crystal & space group & case & theory & remark & substitution energy [eV] \\
\hline
Ba2HfTe4 & P21/m & Sc substituting for Hf, 1 in 4 & LDA & doubtful: it includes the strain energy of another functional's geometry & -0.4 \\
alpha-tin monosulfide & - & Be dopant on a Sn site ($\mathrm{Be_{Sn}}$), on 1 of 16 sublattice sites & AM05 & doubtful: it includes the strain energy of another functional's geometry & -0.2 \\
stishovite (silica) & P4$_{2}$/mnm, No. 136 & Zn dopant on a Si site ($\mathrm{Zn_{Si}}$), on 1 of 8 sublattice sites & r2SCAN+D3(BJ)-ATM & - & 8.3 \\
CaIrFeGe$_{2}$ & I$\bar{4}$m2, No. 119 & Zn dopant on a Fe site ($\mathrm{Zn_{Fe}}$), on 1 of 5 sublattice sites & HSE & doubtful: it includes the strain energy of another functional's geometry & 0.3 \\